First-principles data

When a neutral oxygen interstitial in As1 P1 in P3m1, trigonal (36-atom supercell) is calculated with HSE06+D3(BJ), the mean density of states in a window of roughly ±0.4 eV centred on EF is 0.153 states/eV per atom.

When Ag4 C1 O6 Si1 in Pm, monoclinic is calculated with DFT (PBEsol) (remark: doubtful: the cell and its end members may not have kept one structure), the formation energy referenced to the P21/m phases of Ag₂CO₃ and Ag₂SiO₃ is 0.625 meV/atom.

We ran r2SCAN meta-GGA on manganese replacing nickel (next to 4 In and 8 Ni) in In1 Ni6 Sb1 in P4/mmm, tetragonal (1 out of 24) and found that its mean density of states in a window of roughly ±0.4 eV centred on EF is 0.600 states/eV per atom, its spin polarisation near the Fermi level is -10.91 %, its total magnetic moment per cell is 5.147 μB and its largest local magnetic moment (spin contribution) is 3.862 μB.

We ran DFT (PBEsol) on Au1 Ca4 Cd3 Zn8 in Cm, monoclinic and found that its mean density of states in a window of roughly ±0.4 eV centred on EF is 0.526 states/eV per atom and its formation energy referenced to the Cmcm phases of CaAuZn₂ and CaCdZn₂ is 6.971 meV/atom.

When Cs1 Na2 S4 Ta1 in I4̄2m, tetragonal is calculated with DFT (PBEsol), the total (electronic + ionic) dielectric constant is 7.6.

We ran DFT (PBEsol) on a neutral Ti vacancy (next to 5 C and 1 N) in Ti2NbC2N in I4mm (30-atom cell, from the pure elements) and found that its defect formation enthalpy ΔHf is 6.48 eV.

When Pd2 Ta1 in Immm, orthorhombic is calculated with OFR2, the mean density of states in a window of roughly ±0.4 eV centred on EF is 0.586 states/eV per atom.

When C3 Ge1 Si4 Sn2 in Cm, monoclinic is calculated with OFR2, the mean density of states in a window of roughly ±0.4 eV centred on EF is 0.177 states/eV per atom.

When HfAuIn in Cmcm is calculated with optB86b-vdW, the mean density of states in a window of roughly ±0.2 eV centred on EF is 0.400 states/eV per atom.

When a (0 0 1)-oriented Mg3 Mo1 N3 surface in Cmcm, orthorhombic (11.1 Å thick film) is calculated with r2SCAN meta-GGA, the γ_surf is 1.03 J/m^2.

We ran r2SCAN meta-GGA on a neutral gallium monovacancy in Au1 Ga2 Sc4 Zn1 in R3̄m, rhombohedral (32-atom supercell) and found that its average outward relaxation of the first-neighbor shell around the defect is -0.048 angstrom and its maximum atomic displacement in the host lattice is 0.111 angstrom.

We ran AM05 on FeTi2Si2 in C2/m and found that its calculated energy gap is 0.00 eV.

We ran DFT (PBEsol) on a (1 1 0)-oriented Mo3 Ta1 Ti2 surface in P4mm, tetragonal (8.9 Å thick film) and found that its vacuum work function is 4.62 eV.

When the (11-20) surface of RhNiSi4 in R-3m (5.8 Å film) is calculated with r²SCAN+rVV10, the mean density of states in a window of roughly ±0.2 eV centred on EF is 0.489 states/eV per atom.

When a (1 0 0)-oriented Cd1 S3 Zn2 surface in Imm2, orthorhombic (7.7 Å thick film) is calculated with r²SCAN+D4, the γ_surf is 0.60 J/m^2.

When arsenic replacing selenium (site 1 of 5) in Pt4 S1 Se5 Te2 in P3m1, trigonal (1 out of 15) is calculated with OFR2 (remark: doubtful: it includes the strain energy of another functional's geometry), the substitutional energy is 0.13 eV.